First-principles data

HSE06 run on B3 magnesium selenide finished: calculated smallest valence-to-conduction band separation at the same k-point = 3.68 eV [experimental value: band gap = 4.05 eV (zinc blende, 300 K)]
HSE06 run on lanthanum orthoantimonate (LaSbO4) (P21/c, monoclinic) finished: calculated smallest valence-to-conduction band separation at the same k-point = 4.97 eV
HSE06 run on Ba3Ti2O7 (Fmm2) finished: calculated smallest valence-to-conduction band separation at the same k-point = 4.03 eV, calculated fundamental gap including spin–orbit effects = 3.87 eV
HSE06 run on TeSe2O6 (P21/c) finished: calculated smallest valence-to-conduction band separation at the same k-point = 2.97 eV, calculated fundamental gap including spin–orbit effects = 2.62 eV
HSE06 run on CuAlGeSe4 (I-4) finished: calculated smallest valence-to-conduction band separation at the same k-point = 2.20 eV, calculated fundamental gap including spin–orbit effects = 2.09 eV, mass per unit volume = 4.81 g/cc, E_compound − E_competing phases = 13 meV atom⁻¹ [experimental value: CuAlGeSe4 (tetragonal): band gap = 2.25 eV, density = 4.75 g/cm³]
HSEsol run on Al2SiTe (I-42d, tetragonal) finished: calculated smallest valence-to-conduction band separation at the same k-point = 1.49 eV, calculated fundamental gap including spin–orbit effects = 1.36 eV, mass per unit volume = 3.36 g/cc, E_compound − E_competing phases = 41 meV atom⁻¹
HSE06 run on Ga2GeMgN4 (I-42m, tetragonal) finished: calculated smallest valence-to-conduction band separation at the same k-point = 3.45 eV, mass per unit volume = 5.27 g/cc, E_compound − E_competing phases = 26 meV atom⁻¹
r2SCAN run on defect chalcopyrite CdGa2S4 (I-4) finished: calculated smallest valence-to-conduction band separation at the same k-point = 2.73 eV [experimental value: smallest direct gap = 3.25 eV (thiogallate, 300 K, forbidden transition, optical)]
HSE06 run on Ag2GeS2Se (Cmc21, orthorhombic) finished: calculated smallest valence-to-conduction band separation at the same k-point = 1.48 eV
HSE06 run on half-Heusler RhSbZr finished: calculated smallest valence-to-conduction band separation at the same k-point = 2.48 eV, calculated fundamental gap including spin–orbit effects = 1.48 eV
r2SCANh run on Ba15MgO40Te8 (P1, triclinic) finished: calculated smallest valence-to-conduction band separation at the same k-point = 4.02 eV, calculated fundamental gap including spin–orbit effects = 4.02 eV, mass per unit volume = 6.27 g/cc, E_compound − E_competing phases = 60 meV atom⁻¹
HSE06 run on beta-HfMo2O8 (C2/c) finished: calculated smallest valence-to-conduction band separation at the same k-point = 4.46 eV